Calculated properties

Co(CH2CCH2)_ads → Co_ads + CH2CCH2_ads on cobalt (0001)
functional: rev-vdW-DF2
remark: this method puts whole depositions too far uphill; the program warned about an electronic state
reaction energy (each species adsorbed separately): 0.24 eV

gaseous ZnBr2, 10 Pa in 100 Pa of N2
functional: unimolecular rate theory on PBE0-D3(BJ)
remark: the same calculation in ωB97M-V missed its lab check on main-group rates
log10 of an upper bound on the total one-step unimolecular decomposition rate in s⁻¹ (100 °C): -39.4
log10 of an upper bound on the total one-step unimolecular decomposition rate in s⁻¹ (200 °C): -28.8
log10 of an upper bound on the total one-step unimolecular decomposition rate in s⁻¹ (300 °C): -22.0
log10 of an upper bound on the total one-step unimolecular decomposition rate in s⁻¹ (400 °C): -17.2

alpha-Al2O3, Cu_Al defect, in its lowest form at each charge
functional: hybrid DFT (HSE06)
remark: not checked against measurements
relaxation volume (charge 0): 2.2 Å³

freestanding HfO2 membrane with (-111) faces and 5 cation layers, derived from the monoclinic P21/c polymorph, with 6 H2O taken up on each face per 44 Å² cell
functional: one-shot HSE06 on r²SCAN+rVV10 orbitals and geometries
remark: not checked against measurements; some molecules are loosely bound and turn easily; sensitive to the arrangement of H; the k-mesh can miss a band edge
ionisation energy (mean of both faces): 6.47 eV
electron affinity (mean of both faces): 0.79 eV
calculated band gap (counting any surface states): 5.69 eV

BN in F-43m, interstitial P
functional: DD-RSH-CAM
distance from the P atom to its nearest neighbour, N (charge -1): 1.52 Å

low-density a-InGaZnO4 (ρ = 5.53 g/cm³), In atom (neighbours O at 2.06, 2.14, 2.21 and 2.63 Å; H at 1.69 Å; nearest metal In at 3.17 Å; 1.69 Å from the defect) at an O vacancy holding two H (charge 0; as two H on metals; the missing O was bonded to 1 In, 1 Ga and 1 Zn; nearest metals Zn at 2.6 Å, In at 2.6 Å, Ga at 2.7 Å, Zn at 2.9 Å and Zn at 3.2 Å)
functional: LAK on r²SCAN geometries
remark: such values missed their lab check, which had only other elements; a learned potential made the glass
quadrupole coupling C_Q of ¹¹⁵In: -578 MHz
field-gradient asymmetry η: 0.21

TiSi2 in Fddd, free-standing (111) nanofilm (thickness 0.5 nm), with a the shortest axis and c the longest, 8 atomic layers, both faces Si-terminated and cut 0.28 Å above the next Si layer
functional: PBEsol on rescaled r²SCAN geometries
remark: this method missed its lab check on elements' work functions; partly reconstructed from the ideal cut
work function: 4.74 eV

isolated Ga⁰–Ga⁰ atom pair, lowest electronic state found, relative to the separate atoms
functional: scalar-relativistic CCSD(T)
remark: not checked against measurements
interaction energy (0.7 Å apart): 484.8 eV
interaction energy (0.8 Å apart): 292.5 eV
interaction energy (0.9 Å apart): 171.8 eV
interaction energy (1 Å apart): 102.2 eV
interaction energy (1.1 Å apart): 62.62 eV
interaction energy (1.2 Å apart): 39.35 eV

Si dangling bond backed by two O and one Si near the SiO2/Si(110) interface, 1.4 Å into the amorphous SiO2 from interface 1, total charge -1, reaction: Si-H + H in a bond of the channel → bare Si + H2
functional: r²SCAN + harmonic transition-state theory
remark: one path at one site in one model; the bonds that change differ from those named; the products have a lower arrangement; only H's modes are counted; no tunnelling; the same calculation in HSE06 missed its lab check
kinetic isotope effect on the reverse rate, hydrogen over deuterium (at 125 °C): 3.6
kinetic isotope effect on the reverse rate, hydrogen over deuterium (at 400 °C): 2.5

pseudomorphic Nb on bare TaC(100)
functional: rev-vdW-DF2
remark: the same calculation in r2SCAN+rVV10 missed its lab check on wetting; the program warned about an electronic state
binding energy per atom of the first monolayer against free atoms (positive if bound): 6.85 eV

clean Cu(111), C atom (bonded to 3 H and C; one of 3 alike) of intact adsorbed tBuCOOH, coverage 1.14 per nm²
functional: r²SCAN+rVV10
bond length C-H: 1.09 Å
bond length C-C: 1.54 Å
height above the adsorbate-free surface's top heavy atom: 3.8 Å

HF adsorbed on hydroxylated monoclinic ZrO2(-111) with 4.5 × 10¹⁴ bridging OH per cm², coverage 0.75 per nm², reacted: split into F (on Zr) and H (on O), 1 F-H bond opened
functional: HSE06-D3//r²SCAN+rVV10
remark: not checked against measurements; other products may be lower
reactive adsorption energy from the gas (negative if exothermic): -1.73 eV

reaction cyclo[CH(Si)CHCHCHCH]* → (Cp)* + Si* on Ru/Si-terminated CsCl-type RuSi(110)
functional: r²SCAN+rVV10//rev-vdW-DF2
remark: the same calculation in rev-vdW-DF2 missed its lab check
activation barrier from the adsorbed reactant: 0.57 eV

3-layer MoSe2 with AbA BcB AbA stacking, sites lettered from the bottom, anions in capitals, in an applied vertical field D/ε0, positive upward, atoms held fixed
functional: DFT-LDA
remark: not checked against measurements
out-of-plane electronic polarizability per area over ε0 (slope of the potential step against the field): 16.91 Å

threefold-coordinated Si with back bonds to one Ge, one O and one Si near the interface of HfO2/SiO2 on Si-strained Si0.5Ge0.5(001), 0.4 Å into the Si0.5Ge0.5 from interface 4, the lower (001) face of Si0.5Ge0.5 against SiO2, total charge 0, reaction: Si-H → bare Si + H in a nearby bond
functional: hybrid DFT (HSE06)
remark: one path at one site in one model; the bonds that change differ from those named; this method missed its lab check
forward barrier: 2.83 eV
reverse barrier: 1.00 eV
reaction energy (final less initial state): 1.82 eV

gaseous BrF2⁻, singlet, anion of: bromine difluoride
functional: ωB97X-D3(BJ)
Br-F distance (center to ligand): 1.960 Å
F-Br-F angle: 180 degrees

hexagonal GaN, Mn_Ga defect, charge -1, spin 5/2, about C3v symmetry, nucleus: Ga with 4 N at 1.91 to 1.97 Å, 3.18 Å from the atom with the most spin, mean of 3 alike
functional: hybrid DFT (HSE06)
remark: the isotropic part lacks core polarization
principal ⁶⁹Ga hyperfine value (smallest in size): 6.52 MHz
principal ⁶⁹Ga hyperfine value (middle in size): 7.31 MHz
principal ⁶⁹Ga hyperfine value (largest in size): 8.70 MHz

F in place of one Al atom 4.7 Å below the Al(111) surface, F relaxes off the site
functional: BEEF-vdW on rescaled rev-vdW-DF2 geometries
remark: the same calculation in rev-vdW-DF2 missed its lab check on pure metals
substitution energy (F taken from gaseous HF minus ½ H2, Al returned to solid Al): 0.36 eV

reaction H2* → 2 H* on Al/Sc-terminated Al3Sc(111) precovered with 13.8 Al per nm², 1.16 nm² cell
functional: rev-vdW-DF2
remark: this method missed its lab check on clean surfaces' barriers; only an estimate, as no saddle converged
activation barrier from the adsorbed reactant: 0.70 eV
reverse activation barrier from the separately adsorbed products: 0.55 eV
energy of the transition state relative to the gas-phase reactant: 0.66 eV

GaAs in F-43m, ordered alloy with C on 1 of 8 Ga sites, neutral Ga7CAs8 cell of symmetry F-43m, in shear on (111) along [11-2], other stresses relaxed
functional: DFT (PBEsol)
true shear stress (at 21% shear strain): 3.86 GPa
true shear stress (at 24.5% shear strain): 3.87 GPa
true shear stress (at 28% shear strain): 3.76 GPa

neutral Tc atom interacting with a neutral Sb atom in vacuum, lowest electronic state found, head-on collision, by centre-of-mass energy
functional: scalar-relativistic LDA
remark: not checked against measurements
distance of closest approach (at 1 eV): 1.880 Å
distance of closest approach (at 3 eV): 1.821 Å
distance of closest approach (at 10 eV): 1.683 Å
distance of closest approach (at 30 eV): 1.484 Å
distance of closest approach (at 100 eV): 1.210 Å
distance of closest approach (at 300 eV): 0.953 Å

neutral Cd atom interacting with a neutral Xe atom in vacuum, lowest electronic state found, positive if the Xe end is positive
functional: scalar-relativistic r²SCAN
dipole moment (3.75 Å apart): 0.49 D

reaction WH2Cl4(g) + e⁻ → WHCl4⁻(g) + H(g)
functional: B2GP-PLYP-D3(BJ)//ωB97X-D3(BJ)
remark: not checked against measurements
thermochemical threshold energy at 0 K: -1.02 eV

gas-phase reaction Ru(Me-amd)2(CO)2 + H2 → RuH(Me-amd)(CO)2 + HMe-amd, Me-amd: N,N'-dimethylacetamidinato
functional: ωB97M-V//PBE0-D3(BJ)
remark: not checked against measurements
reaction enthalpy at 298 K: 50.8 kJ/mol
Gibbs energy of reaction at 298 K and 1 bar: 29 kJ/mol
Gibbs energy of reaction at 500 K and 1 bar: 11 kJ/mol
Gibbs energy of reaction at 700 K and 1 bar: -6 kJ/mol

a-SiO2 between two W(110) contacts (1.8 extra O/nm²), Si atom (bonded to 3 O at 1.66 to 1.78 Å and 1 W at 2.56 Å; 2.2 Å into the amorphous SiO2 from the electrode's outer plane) in a stack
functional: r²SCAN ΔSCF
remark: atoms' shifts narrowly missed their lab check; one small model of the interface; the stack has a lower, rebuilt form; the shift's zero is unsure by a few tenths of an eV; the frozen core made Si's shifts 12% too large in test molecules
core-level Si 2p binding-energy shift (relative to the mean line 3 to 5.5 Å from the metal in the amorphous SiO2): -2.07 eV

one Cl atom replacing one O atom in amorphous In-Ga-Zn oxide (In:Ga:Zn atomic ratio 1:1:2), mean over sites
functional: HISS
remark: a learned potential made the glass; not checked against measurements; the sites that gave a value needn't be typical
reaction energy of filling the O vacancy (negative if favourable) (from ½Cl2, charge 0 when empty and +1 when filled, Fermi level at the conduction band minimum): -1.52 eV

reaction CoCp(CO)2* → Co(cyclo[CCHCHCHCH])(CO)2* + H* on Co/Si-terminated CoSi(100)
functional: r²SCAN+rVV10//rev-vdW-DF2
remark: this method puts whole depositions too far uphill; the energy of spin polarization is rev-vdW-DF2's; the slab's lower magnetic state isn't used
reaction energy (each species adsorbed separately): -0.30 eV

non-crystalline Ta2O5 with 4.7 surface OH groups per square nanometer, reaction HfCp(OMe)3 → Hf(C5H5)(OMe)2* + OMe* (HfCp(OMe)3 = (cyclopentadienyl)trimethoxohafnium), 1.27 nm² cell, gas at 10 Pa
functional: transition-state theory on r²SCAN+rVV10
remark: this method missed its lab check on sticking probabilities; crowded by its periodic images; includes a rearrangement of the surface; one patch of a glass that a learned potential made; the saddle may be that of another motion; the slab has a lower form; with estimated vibrations
log10 of the prefactor of the reaction from the adsorbed state in s⁻¹ (250 °C): 14.2
log10 of the rate constant of the reaction from the adsorbed state in s⁻¹ (250 °C): 7.1

substitutional P at the Ni site 0.1 Å below the Ni/Si-terminated NiSi(010) surface, axes b < a < c, P relaxes off the site
functional: RPBE on rescaled rev-vdW-DF2 geometries
remark: the same calculation in rev-vdW-DF2 missed its lab check on pure metals; metastable, as a structure with a displaced host atom lies lower
substitution energy (P taken from gaseous PH3 minus 3/2 H2, Ni returned to ferromagnetic solid Ni): 0.39 eV
segregation energy (from the like site 5.0 Å deep, negative if this site is favored): -2.60 eV

Mg-doped wurtzite ZnO with Mg on 66.7% of cation sites, (0001) film at -3% biaxial strain, one quasi-random Mg32Zn16O48 cell
functional: r²SCAN+rVV10
density: 3.938 g/cm³
effective polar phonon frequency (perpendicular to c): 505 cm-1
effective polar phonon frequency (along c): 479 cm-1

gas-phase reaction ZnMe(NMe2) → Zn(NMe2) + Me
functional: a collision-limit estimate on r²SCAN-D4//PBE0-D3(BJ)
remark: not checked against measurements
log10 of an upper bound on the high-pressure rate constant in s⁻¹ (200 °C): -14.2
log10 of an upper bound on the high-pressure rate constant in s⁻¹ (300 °C): -8.5
log10 of an upper bound on the high-pressure rate constant in s⁻¹ (400 °C): -4.5

Pca2₁ Hf0.5Zr0.5O2 with 6.25% Ce on the cation sites, (111) film at -1% biaxial strain, one quasi-random Hf15Zr15Ce2O64 cell, single domain, axis 1 the long one and 3 along the polarization as counted from fluorite
functional: r²SCAN+rVV10
remark: not checked against measurements
piezoelectric constant d33,f of a clamped film (along its normal): -3.13 pm/V